1. amorphous Al2O3 with 7.2 OH/nm², reaction [C4H12NSi]* + Mo(PhEt)2 → [C4H12NSi]Mo(PhEt)* + PhEt (Mo(PhEt)2 = bis(ethylbenzene)molybdenum) at a full inhibitor layer of bis(dimethylamino)dimethylsilane (bound by SiMe2(NMe2)2 + H* → SiC4H12N* + C2H7N; 1.8 per nm²), 1.11 nm² cell, gas at 10 Pa: transition-state theory on r²SCAN+rVV10 (remark: not checked against measurements; crowded by its periodic images; from a constrained structure, not a true saddle; one patch of a glass that a learned potential made; the slab has a lower form; with estimated vibrations) log10 of the net turnover frequency in s⁻¹ at 250 °C, neglecting competing reactions -15.5
2. amorphous HfO2 with 6.7 OH/nm², reaction O-[C2H6ClSi]* + HfCl4 → O-HfCl3* + [C2H6ClSi]Cl at a full inhibitor layer of dichlorodimethylsilane (bound by SiMe2Cl2 + H* → SiC2H6Cl* + HCl; 3.3 per nm²), less one molecule per cell,, 1.19 nm² cell, gas at 10 Pa: transition-state theory on optB88-vdW//r²SCAN+rVV10 (remark: not checked against measurements; an unconfirmed saddle; one patch of a glass that a learned potential made; other bonds change too; with estimated vibrations) log10 of the net turnover frequency in s⁻¹ at 150 °C, neglecting competing reactions -8.4, log10 of the net turnover frequency in s⁻¹ at 250 °C, neglecting competing reactions -7.0, log10 of the net turnover frequency in s⁻¹ at 350 °C, neglecting competing reactions -6.0
3. α-cristobalite SiO2(101) with 4.9 Si-H per nm², reaction Mo(PhEt)2 → Mo(PhEt)* + PhEt (Mo(PhEt)2 = bis(ethylbenzene)molybdenum), 1.63 nm² cell, gas at 10 Pa: transition-state theory on HSE06-D3(BJ)//r²SCAN+rVV10 (remark: r2SCAN+rVV10 missed its lab check on sticking probabilities; a lower path may exist; from a constrained structure, not a true saddle; with estimated vibrations) log10 of the net turnover frequency in s⁻¹ at 150 °C, neglecting competing reactions -22.2, log10 of the net turnover frequency in s⁻¹ at 250 °C, neglecting competing reactions -18.1, log10 of the net turnover frequency in s⁻¹ at 350 °C, neglecting competing reactions -15.2, log10 of the net turnover frequency in s⁻¹ at 450 °C, neglecting competing reactions -13.1
4. bare TiN(100), reaction SiMe2(C2H4CF3)(NMe2) → C7H15F3NSi* + H* (by C-H scission, with the H going to the surface's N; SiMe2(C2H4CF3)(NMe2) = (dimethylamino)dimethyl(3,3,3-trifluoropropyl)silane), 1.16 nm² cell, gas at 10 Pa: transition-state theory on r²SCAN+rVV10 (remark: this method missed its lab check on sticking probabilities; crowded by its periodic images; the product can fall back, so it assumes a further step that takes 1 s; with estimated vibrations) log10 of the net turnover frequency in s⁻¹ at 150 °C, neglecting competing reactions -9.8, log10 of the net turnover frequency in s⁻¹ at 250 °C, neglecting competing reactions -11.2, log10 of the net turnover frequency in s⁻¹ at 350 °C, neglecting competing reactions -12.2, log10 of the net turnover frequency in s⁻¹ at 450 °C, neglecting competing reactions -12.9
5. OH/H-terminated Si0.5Ge0.5(100) (Si-OH and Ge-H on every dimer, alternating from side to side along the row), reaction Ge-H* + MoOCl4 → Ge-Cl* + MoHOCl3, 1.22 nm² cell, gas at 10 Pa: transition-state theory on r²SCAN+rVV10 (remark: this method missed its lab check on sticking probabilities; an electron probably moves on adsorption; one random arrangement of the alloy; with estimated vibrations) log10 of the net turnover frequency in s⁻¹ at 150 °C, neglecting competing reactions -0.9, log10 of the net turnover frequency in s⁻¹ at 250 °C, neglecting competing reactions 1.5, log10 of the net turnover frequency in s⁻¹ at 350 °C, neglecting competing reactions 3.1, log10 of the net turnover frequency in s⁻¹ at 450 °C, neglecting competing reactions 3.5
6. amorphous WO3, OH coverage 4.1 nm⁻² (native WOx model), reaction O-[C5H13O2Si]* + HfCl4 → O-HfCl3* + [C5H13O2Si]Cl at a full inhibitor layer of trimethoxy(propyl)silane (bound by Si(nPr)(OMe)3 + H* → SiC5H13O2* + CH4O; 2.0 per nm²), 1.46 nm² cell, gas at 10 Pa: transition-state theory on r²SCAN+rVV10 (remark: not checked against measurements; from a constrained structure, not a true saddle; one patch of a glass that a learned potential made; the separated products may be too high; with estimated vibrations) log10 of the net turnover frequency in s⁻¹ at 150 °C, neglecting competing reactions -18.9, log10 of the net turnover frequency in s⁻¹ at 250 °C, neglecting competing reactions -15.4, log10 of the net turnover frequency in s⁻¹ at 350 °C, neglecting competing reactions -13.0
7. clean Ru(0001), reaction HfCp(NMe2)3 → C11H22HfN3* + H* (by C-H scission; HfCp(NMe2)3 = (cyclopentadienyl)tris(dimethylamido)hafnium) at a full inhibitor layer of octylphosphonic acid (bound by OctPO3H2 → PC8H18O3* + ½ H2; 5.7 per nm²), 1.57 nm² cell, gas at 10 Pa: transition-state theory on r²SCAN+rVV10 (remark: not checked against measurements; a structure isn't fully relaxed; a surface atom is drawn up, over an unknown barrier; from a constrained structure, not a true saddle; the final products' energy is unknown; with estimated vibrations) log10 of the net turnover frequency in s⁻¹ at 150 °C, neglecting competing reactions -107.1, log10 of the net turnover frequency in s⁻¹ at 250 °C, neglecting competing reactions -88.0, log10 of the net turnover frequency in s⁻¹ at 350 °C, neglecting competing reactions -74.9
8. Ge(100) (2×1) reconstructed surface with every dimer atom capped by one H, reaction Ge-H* + Si2H6 → Ge-SiH3* + SiH4, 1.28 nm² cell, gas at 10 Pa: transition-state theory on rev-vdW-DF2//r²SCAN+rVV10 (remark: this method missed its lab check on sticking probabilities; other bonds change too; with estimated vibrations) log10 of the net turnover frequency in s⁻¹ at 150 °C, neglecting competing reactions -15.8, log10 of the net turnover frequency in s⁻¹ at 250 °C, neglecting competing reactions -12.4, log10 of the net turnover frequency in s⁻¹ at 350 °C, neglecting competing reactions -10.1, log10 of the net turnover frequency in s⁻¹ at 450 °C, neglecting competing reactions -8.4
9. amorphous MoO3 with 4.1 OH/nm² (model of the native oxide on Mo), reaction Ru(EtCp)2 → C14H17Ru* + H* (by C-H scission, and then H2O leaves to the gas; Ru(EtCp)2 = bis(ethylcyclopentadienyl)ruthenium) at a full inhibitor layer of (dimethylamino)trimethylsilane (bound by SiMe3(NMe2) + H* → SiC3H9* + C2H7N; 2.7 per nm²), 1.46 nm² cell, gas at 10 Pa: transition-state theory on optB88-vdW//r²SCAN+rVV10 (remark: not checked against measurements; from a constrained structure, not a true saddle; its electronic state is in doubt; one patch of a glass that a learned potential made; with estimated vibrations) log10 of the net turnover frequency in s⁻¹ at 150 °C, neglecting competing reactions -12.3, log10 of the net turnover frequency in s⁻¹ at 250 °C, neglecting competing reactions -10.1, log10 of the net turnover frequency in s⁻¹ at 350 °C, neglecting competing reactions -8.6
10. clean NiSi(010) facet (space group No. 62 in the Pnma setting, shortest lattice vector b), reaction [C4H9S]* + Ru(EtCp)2 → EtCp* + [C4H9S]Ru(EtCp) (Ru(EtCp)2 = bis(ethylcyclopentadienyl)ruthenium) at a full inhibitor layer of butanethiol (bound by BuSH → C4H9S* + H*; 4.4 per nm²), 1.13 nm² cell, gas at 10 Pa: transition-state theory on optB88-vdW//r²SCAN+rVV10 (remark: not checked against measurements; from a constrained structure, not a true saddle; the final products' energy is unknown; the slab has a lower form; with estimated vibrations) log10 of the net turnover frequency in s⁻¹ at 150 °C, neglecting competing reactions -52.5, log10 of the net turnover frequency in s⁻¹ at 250 °C, neglecting competing reactions -42.8, log10 of the net turnover frequency in s⁻¹ at 350 °C, neglecting competing reactions -36.1
11. clean W(110), reaction HfI4 → HfI4* (between the inhibitors) at a full inhibitor layer of (dimethylamino)trimethylsilane (bound by SiMe3(NMe2) → SiC5H14N* + ½ H2; 2.0 per nm²), 1.48 nm² cell, gas at 10 Pa: transition-state theory on rev-vdW-DF2//r²SCAN+rVV10 (remark: not checked against measurements; from a constrained structure, not a true saddle; other bonds change too; the inhibitors move aside, over an unknown barrier; the top may be a constrained point on the way into the layer; with estimated vibrations) log10 of the net turnover frequency in s⁻¹ at 150 °C, neglecting competing reactions 0.3, log10 of the net turnover frequency in s⁻¹ at 250 °C, neglecting competing reactions -0.1, log10 of the net turnover frequency in s⁻¹ at 350 °C, neglecting competing reactions -0.3
12. (0001)-oriented β-Si3N4 surface functionalized with chlorine at 6.0 atoms/nm² and NH at 6.0 groups/nm², reaction N-H* + HfCl4 → N-HfCl3* + HCl, 1.50 nm² cell, gas at 10 Pa: transition-state theory on r²SCAN+rVV10 (remark: this method missed its lab check on sticking probabilities; a lower path may exist; with estimated vibrations) log10 of the net turnover frequency in s⁻¹ at 150 °C, neglecting competing reactions -40.2, log10 of the net turnover frequency in s⁻¹ at 250 °C, neglecting competing reactions -32.6, log10 of the net turnover frequency in s⁻¹ at 350 °C, neglecting competing reactions -27.4, log10 of the net turnover frequency in s⁻¹ at 450 °C, neglecting competing reactions -23.7
13. native oxide of Co metal (wurtzite CoO(0001) model, 5.7 bridging OH groups per nm²), reaction [C4H10O3P]* + Ru(tmm)(CO)3 → [C4H10O3P]Ru(tmm)(CO)2* + CO (Ru(tmm)(CO)3 = tricarbonyl(trimethylenemethane)ruthenium) at a full inhibitor layer of butylphosphonic acid (bound by BuPO3H2 → PC4H10O3* + H*; 2.8 per nm²), 1.40 nm² cell, gas at 10 Pa: transition-state theory on HSE06-D3(BJ)//r²SCAN+rVV10 (remark: not checked against measurements; an unconfirmed saddle; with estimated vibrations) log10 of the net turnover frequency in s⁻¹ at 150 °C, neglecting competing reactions -16.5, log10 of the net turnover frequency in s⁻¹ at 250 °C, neglecting competing reactions -13.5, log10 of the net turnover frequency in s⁻¹ at 350 °C, neglecting competing reactions -11.4
14. clean Cu(111), reaction CoCp(CO)2 → Co(C5H5)(CO)* + CO* (CoCp(CO)2 = dicarbonyl(cyclopentadienyl)cobalt) at a full inhibitor layer of butanethiol (bound by BuSH → C4H9S* + ½ H2; 6.1 per nm²), less one molecule per cell,, 1.48 nm² cell, gas at 10 Pa: transition-state theory on r²SCAN+rVV10 (remark: not checked against measurements; the product can fall back, so it assumes a further step that takes 1 s; the top may be a constrained point on the way into the layer; with estimated vibrations) log10 of the net turnover frequency in s⁻¹ at 150 °C, neglecting competing reactions -24.1, log10 of the net turnover frequency in s⁻¹ at 250 °C, neglecting competing reactions -22.0, log10 of the net turnover frequency in s⁻¹ at 350 °C, neglecting competing reactions -20.6
15. amorphous Ta2O5 with 4.7 OH per nm², reaction [C4H10O3P]* + Ru(tmm)(CO)3 → [C4H10O3P]Ru(tmm)(CO)2* + CO (Ru(tmm)(CO)3 = tricarbonyl(trimethylenemethane)ruthenium) at a full inhibitor layer of butylphosphonic acid (bound by BuPO3H2 + OH* → PC4H10O3* + H2O; 4.7 per nm²), 1.27 nm² cell, gas at 10 Pa: transition-state theory on ωB97M-V//r²SCAN+rVV10 (remark: not checked against measurements; a higher saddle may lie on the way; from a constrained structure, not a true saddle; one patch of a glass that a learned potential made; the separated products may be too high; the slab has a lower form; with estimated vibrations) log10 of the net turnover frequency in s⁻¹ at 150 °C, neglecting competing reactions -23.9, log10 of the net turnover frequency in s⁻¹ at 250 °C, neglecting competing reactions -19.5, log10 of the net turnover frequency in s⁻¹ at 350 °C, neglecting competing reactions -16.5
16. Si(100) (2×1) reconstructed surface with every dimer atom capped by one H, reaction Si-H* + Ru(acac)2(CO)2 → Si-Ru(acac)(CO)2* + Hacac (Ru(acac)2(CO)2 = bis(acetylacetonato)dicarbonylruthenium), 2.36 nm² cell, gas at 10 Pa: transition-state theory on HSE06-D3(BJ)//r²SCAN+rVV10 (remark: r2SCAN+rVV10 missed its lab check on sticking probabilities; the saddle may be that of another motion) log10 of the net turnover frequency in s⁻¹ at 150 °C, neglecting competing reactions -12.6, log10 of the net turnover frequency in s⁻¹ at 250 °C, neglecting competing reactions -10.6, log10 of the net turnover frequency in s⁻¹ at 350 °C, neglecting competing reactions -9.2, log10 of the net turnover frequency in s⁻¹ at 450 °C, neglecting competing reactions -8.1
17. clean Pt(111), reaction [C4H9O3P]H* + Hf(NMe2)4 → [C4H9O3P]Hf(NMe2)3* + HNMe2 (Hf(NMe2)4 = tetrakis(dimethylamido)hafnium) at a full inhibitor layer of butylphosphonic acid (bound by BuPO3H2 → PC4H10O3* + ½ H2; 4.8 per nm²), less one molecule per cell,, 1.67 nm² cell, gas at 10 Pa: transition-state theory on rev-vdW-DF2//r²SCAN+rVV10 (remark: not checked against measurements; an upper limit; the reference layer relaxed to a lower form; with estimated vibrations) log10 of the net turnover frequency in s⁻¹ at 150 °C, neglecting competing reactions 4.1, log10 of the net turnover frequency in s⁻¹ at 250 °C, neglecting competing reactions 4.1, log10 of the net turnover frequency in s⁻¹ at 350 °C, neglecting competing reactions 4.0
18. clean Rh(111), reaction C5H14NSi* → CH2* + C4H12NSi* at a full inhibitor layer of (dimethylamino)trimethylsilane (bound by SiMe3(NMe2) → SiC5H14N* + ½ H2; 2.0 per nm²), 0.99 nm² cell: transition-state theory on r²SCAN+rVV10 (remark: this method missed its lab check on layers' densities and losses; faster ways of decomposing weren't searched; r2SCAN+rVV10's magnetism here may be an artefact; the product can fall back, so it assumes a further step that takes 1 s; the products may lie far above their lowest places; with estimated vibrations) log10 of the net turnover frequency in s⁻¹ at 150 °C, neglecting competing reactions 5.2, log10 of the net turnover frequency in s⁻¹ at 250 °C, neglecting competing reactions 4.1, log10 of the net turnover frequency in s⁻¹ at 350 °C, neglecting competing reactions 3.4, log10 of the net turnover frequency in s⁻¹ at 450 °C, neglecting competing reactions 2.8
19. La2O3(0001) (hexagonal, hydroxylated, 10.0 OH/nm²), reaction O-H* + MoCl5 → O-MoCl4* + HCl at a full inhibitor layer of aniline (bound by aniline + OH* → C6H6N* + H2O; 3.3 per nm²), less one molecule per cell,, 1.20 nm² cell, gas at 10 Pa: transition-state theory on r²SCAN+rVV10 (remark: not checked against measurements; from a constrained structure, not a true saddle; other bonds change too; the adsorbed precursor is ionized, so this holds only at about one per cell; the slab has a lower form; the surface has many forms, and lower ones may exist; the true top may be higher; with estimated vibrations) log10 of the net turnover frequency in s⁻¹ at 250 °C, neglecting competing reactions 4.1, log10 of the net turnover frequency in s⁻¹ at 400 °C, neglecting competing reactions 4.1, log10 of the net turnover frequency in s⁻¹ at 550 °C, neglecting competing reactions 4.0
20. clean Mo(110), reaction Hf(MeCp)2Me2 → Hf(MeCp)2Me* + Me* (Hf(MeCp)2Me2 = dimethylbis(methylcyclopentadienyl)hafnium), 1.12 nm² cell, gas at 10 Pa: transition-state theory on r²SCAN+rVV10 (remark: this method missed its lab check on sticking probabilities; crowded by its periodic images; from a constrained structure, not a true saddle; other bonds change too; the adsorbed molecule has a nearly broken bond; the product can fall back, so it assumes a further step that takes 1 s; with estimated vibrations) log10 of the net turnover frequency in s⁻¹ at 150 °C, neglecting competing reactions 1.7, log10 of the net turnover frequency in s⁻¹ at 250 °C, neglecting competing reactions 3.4, log10 of the net turnover frequency in s⁻¹ at 350 °C, neglecting competing reactions 3.1, log10 of the net turnover frequency in s⁻¹ at 450 °C, neglecting competing reactions 2.7
21. hydroxylated monoclinic ZrO2(-111), with 4.5 bridging OH per nm², carrying the product of O-H* + Mo(NMe2)4 → O-Mo(NMe2)3* + HNMe2, reaction Mo(NMe2)3* + H2 → MoH(NMe2)2* + HNMe2 (with further changes of bonds), 1.33 nm² cell, gas at 10 Pa: transition-state theory on r²SCAN+rVV10 (remark: not checked against measurements; a barrierless path may exist; a bond of the adsorbed molecule is much longer than in the gas; a structure isn't fully relaxed; includes a rearrangement of the surface; other bonds change too; the precursor's own reaction is doubtful) log10 of the net turnover frequency in s⁻¹ at 150 °C, neglecting competing reactions -7.0, log10 of the net turnover frequency in s⁻¹ at 250 °C, neglecting competing reactions -5.2, log10 of the net turnover frequency in s⁻¹ at 350 °C, neglecting competing reactions -4.1, log10 of the net turnover frequency in s⁻¹ at 450 °C, neglecting competing reactions -3.2
22. bare Co(0001), reaction CoCp2 → Co(C5H5)* + C5H5* (CoCp2 = bis(cyclopentadienyl)cobalt) at a full inhibitor layer of acetic acid (bound by AcOH → C2H3O2* + ½ H2; 6.8 per nm²), 1.47 nm² cell, gas at 10 Pa: transition-state theory on rev-vdW-DF2//r²SCAN+rVV10 (remark: not checked against measurements; a structure isn't fully relaxed; a surface atom is drawn up, over an unknown barrier; from a constrained structure, not a true saddle; its electronic state is in doubt; the final products' energy is unknown; with estimated vibrations) log10 of the net turnover frequency in s⁻¹ at 150 °C, neglecting competing reactions -51.8, log10 of the net turnover frequency in s⁻¹ at 250 °C, neglecting competing reactions -42.2, log10 of the net turnover frequency in s⁻¹ at 350 °C, neglecting competing reactions -35.6
23. Cu2O(100) with 5.6 bridging OH per nm² (a model of copper's native oxide), carrying the product of MoCp2H2 → MoH(C5H5)2* + H*, reaction MoH(C5H5)2* + H2 → MoH2(C5H5)* + CpH, 1.43 nm² cell, gas at 10 Pa: transition-state theory on HSE06-D3(BJ)//r²SCAN+rVV10 (remark: not checked against measurements) log10 of the net turnover frequency in s⁻¹ at 150 °C, neglecting competing reactions -21.0, log10 of the net turnover frequency in s⁻¹ at 250 °C, neglecting competing reactions -16.5, log10 of the net turnover frequency in s⁻¹ at 350 °C, neglecting competing reactions -13.4, log10 of the net turnover frequency in s⁻¹ at 450 °C, neglecting competing reactions -11.1